Calculated properties

formula; space group; theory; modulus of rigidity (G) [GPa]; Young's modulus [GPa]
TbAu3In2; P63/mmc; r²SCAN; 29; 80
InGaAsP; I212121; r²SCAN; 40; 102